At the TASK level, Sn on In's site near the interface of amorphous Al2O3 on amorphous In3GaZn2O8 (0.0 Å into the amorphous Al2O3 from interface 1) (remark: one site in one model; shallow levels aren't counted) shows a lowest-formation-energy charge state across the whole amorphous In3GaZn2O8 band gap of 1 e.